When Pbca-HfO₂ (antipolar orthorhombic polymorph) (lattice-matched to the polar phase's (011) plane under -1% biaxial strain, in its own preferred orientation by energy) is calculated with DFT (LDA) (remark: not checked against measurements), the total energy difference with respect to the Pca2_1 ferroelectric film is -20.6 meV per formula unit. When the reaction O-H* + WF6 → O-WF5* + HF at a full inhibitor layer of (dimethylamino)trimethylsilane (bound by SiMe3(NMe2) + H* → SiC3H9* + C2H7N; 2.8 per nm²) on amorphous SiO₂ with 4.1×10¹⁴ OH/cm² (1.45 nm² periodic slab model) is calculated with r2SCAN+rVV10 (remark: not checked against measurements; one patch of a glass that a learned potential made; the slab has a lower form), the ΔE_TS (vs. separated reactants) is 1.47 eV, the activation barrier relative to the adsorbed state is 1.81 eV, the ΔE_TS = E_TS(with inhibitor) − E_TS(without inhibitor), best site on each surface is 1.52 eV, the final-state energy with products adsorbed, relative to reactants at infinite separation is 0.47 eV and the ΔE_rxn (separated reactants → separated products) is 0.94 eV. When the gas-phase dissociative electron attachment e⁻ + CF3COOH → CF3CO2 + H⁻ (parent molecule: trifluoroacetic acid) is calculated with ωB97M-V//ωB97X-D3(BJ) (remark: not checked against measurements), the thermodynamic energy threshold E_thr at 0 K is 4.09 eV. We ran PBEsol (partly with r2SCAN force constants) + T-matrix and Boltzmann transport on hafnium incorporated on the silicon sublattice (Hf_{Si}) in 3C-SiC (charge state 0, 1×10²⁰ defects per cm³) (remark: the same calculation in r2SCAN missed its lab check; from a small supercell, whose images affect the defect strongly) and found that its average inverse phonon lifetime due to defects at 2 THz is 5.5 ns⁻¹, its average inverse phonon lifetime due to defects at 3 THz is 220 ns⁻¹, its average inverse phonon lifetime due to defects at 4 THz is 390 ns⁻¹, its average inverse phonon lifetime due to defects at 6 THz is 83 ns⁻¹, its average inverse phonon lifetime due to defects at 8 THz is 89 ns⁻¹ and its average inverse phonon lifetime due to defects at 12 THz is 73 ns⁻¹. When the recoil ejection of SiCl3 from the surface of Si(111), with one H on each top Si atom, then modified (added HCl: 3.5 per nm²) (kick along the outward normal to the group SiCl3 as a whole, which has 1 Si-Si bond to the surface and whose Si lies 1.10 Å below the highest atom, 1.15 nm² cell at 0 K, one trajectory after a recoil of 3.779 eV) is calculated with r2SCAN molecular dynamics, the change in potential energy ΔU at t = 22.79 fs is 0.50 eV, the change in potential energy ΔU at t = 49.19 fs is 1.33 eV, the change in potential energy ΔU at t = 82.19 fs is 2.36 eV and the change in potential energy ΔU at t = 137.19 fs is 3.26 eV. We ran ωB97M-V//ωB97X-D3(BJ) on the gas-phase dissociative electron attachment e⁻ + TiCpF → TiF + Cp⁻ (remark: not checked against measurements) and found that its thermodynamic energy threshold E_thr at 0 K is 2.61 eV. We ran HSE06 ΔSCF on an O atom (bonded to 3 Hf at 2.04 to 2.11 Å; 4.2 Å from the defect's centre; 1.6 Å into the amorphous HfO2 from the interface) at interstitial H (charge +1; 4.6 Å into the amorphous HfO2 from the interface) in a stack of HfO₂ on SiO₂ (both amorphous) (remark: atoms' shifts narrowly missed their lab check; one small model of the interface) and found that its O 1s core-level shift relative to the same atom in the defect-free structure is 0.19 eV. When the reaction Ru(C2H5)Cp(CO)2* → Ru(C2H4)Cp(CO)2* + H* on Ru(0001) precovered with 1.9 (Cp) per nm² (1.59 nm² cell) is calculated with r2SCAN+rVV10//rev-vdW-DF2 (remark: the same calculation in rev-vdW-DF2 missed its lab check on clean surfaces' barriers), the E_TS − E_IS, with the adsorbed reactant as initial state is 0.92 eV, the transition-state energy relative to the gas-phase reactant is -2.39 eV and the ΔE_a,app (covered − clean), with gas-phase reference states is 0.21 eV.